B2GP-PLYP-D3(BJ)//ωB97X-D3(BJ) run on TaH2 + H channel of gas-phase TaH3 dissociation (remark: not checked against measurements; a ground state's spin is unsure) finished: bond dissociation energy at 0 K = 3.15 eV
r2SCAN+rVV10 run on clean (100) surface of silicon with p(2×2) ordering of buckled dimers, C atom (in C5O5W; bonded to O and W; one of 5 alike) of reacted W(CO)6 (split into C5O5W (on Si) and CO (on Si)), coverage 0.85 per nm² (remark: other products may be lower) finished: bond length C-O = 1.15 Å, bond length C-W = 2.04 Å, height above the adsorbate-free surface's top heavy atom = 2.0 Å
ωB97M-V//PBE0-D3(BJ) run on gas-phase reaction Rh(allyl)(chd) + NH3 → Rh(NH2)(chd) + propene, chd: 1,3-cyclohexadiene (remark: not checked against measurements) finished: reaction enthalpy at 298 K = 82.9 kJ/mol, Gibbs energy of reaction at 298 K and 1 bar = 71 kJ/mol, Gibbs energy of reaction at 500 K and 1 bar = 62 kJ/mol, Gibbs energy of reaction at 700 K and 1 bar = 54 kJ/mol
ωB97M-V/C-PCM//B3LYP-D4 run on aqueous cleavage of the Si-O bond of Si(OH)2F-OSiH3 (a cluster model of SiO2) by water (helped by NH4⁺), 3 further explicit waters, etchant at 1 mol/L, associative path (remark: this method missed its lab check) finished: Gibbs energy of the product complex relative to the separated reactants (25 °C) = 39.0 kJ/mol